Formula	Case	Method	Remark	Result
an O vacancy in amorphous InGaZnO4 (cooled at 3 K/ps)	168-atom sample no. 5	HSE06 (relaxed in HSE06) + transition-state theory with r²SCAN prefactors	a learned potential made the glass; not checked against measurements	activation energy of the defect diffusion coefficient, charge +2, 100–400 °C 1.65 eV; log10 of the diffusion pre-exponential factor D0 in cm²/s, charge state +2, 100 to 400 °C -0.9
interstitial H in amorphous In-Ga-Zn oxide (In:Ga:Zn = 3:2:1)	174-atom sample no. 1	HISS + transition-state theory with r²SCAN prefactors	a learned potential made the glass; the activation energy is too high, to judge by measurements	activation energy of the defect diffusion coefficient, charge +1, 100–400 °C 1.35 eV; log10 of the diffusion pre-exponential factor D0 in cm²/s, charge state +1, 100 to 400 °C -1.9